Calculated properties

Crystal; Space group; Case; Functional; Workfunction [eV]
orthorhombic CaHgSn; Pnma; (210)-oriented surface; r2SCAN+rVV10; 3.8